Simulation summary

crystal; space group; theory; result
B2Be2HTa2; P-6m2, no. 187; r²SCAN; "shear modulus 207 GPa; elastic modulus (E) 485 GPa"
orthorhombic CaZrO3; Pnma; r²SCAN; magnetic moment 0.00 Bohr magnetons per atom